{"compound": "Ag3F3Hg", "space_group": "R3m", "method": "HSE", "calculated energy band gap [eV]": 2.26}
{"compound": "HfO3V", "space_group": "R3c", "method": "r²SCAN+U", "calculated energy band gap [eV]": 2.49}
{"compound": "CrH2Li3O2", "space_group": "I4/mmm", "method": "PBE0", "calculated energy band gap [eV]": 5.01}
{"compound": "Ag3Al2ITe4", "space_group": "I-4m2", "method": "r²SCANh", "calculated energy band gap [eV]": 1.61}
{"compound": "BrCl4Cs2Sb", "space_group": "I4mm", "method": "DD-RSH-CAM with spin-orbit coupling", "calculated energy band gap [eV]": 5.34}
{"compound": "PaSiN3", "space_group": "R-3c", "method": "HSE", "calculated energy band gap [eV]": 2.29}
{"compound": "BaCaCdP2", "space_group": "Cmc21", "method": "HSE", "calculated energy band gap [eV]": 1.54}
{"compound": "ordered Rb0.5Li0.5Sn", "space_group": "Fd-3m", "method": "r²SCAN", "calculated energy band gap [eV]": 0.51}